First-principles data

## Y₅Si₂Sb₂ [Cmce]
r²SCAN results
average volume per atom: 26 Å³/atom